{"compound": "hexagonal InRhPr", "space_group": "P6̄2m", "method": "DFT-r2SCAN", "Vzz(In) [×10²¹ V/m²]": 3.05, "EFG asymmetry (In)": 0.24, "magnitude of e²qQ/h at the In site [MHz]": 57.0, "highest In NQR frequency [MHz]": 9.45}
{"compound": "orthorhombic PtCd₂O₄", "space_group": "Pbam", "method": "DFT-r2SCAN", "Vzz(Cd) [×10²¹ V/m²]": 7.41, "EFG asymmetry (Cd)": 0.96}
{"compound": "hexagonal Co₃LaGe₂", "space_group": "P6₃/mmc", "method": "DFT-r2SCAN", "Vzz(La) [×10²¹ V/m²]": -3.97, "EFG asymmetry (La)": 0.00, "magnitude of e²qQ/h at the La site [MHz]": 19.8, "highest La NQR frequency [MHz]": 4.24, "Vzz(Ge) [×10²¹ V/m²]": -2.32, "EFG asymmetry (Ge)": 0.00}
{"compound": "cubic MnCu₂Te₂", "space_group": "F4̄3m", "method": "DFT-r2SCAN", "Vzz(Mn) [×10²¹ V/m²]": 2.26, "EFG asymmetry (Mn)": 0.10, "magnitude of e²qQ/h at the Mn site [MHz]": 18.1, "highest Mn NQR frequency [MHz]": 5.41}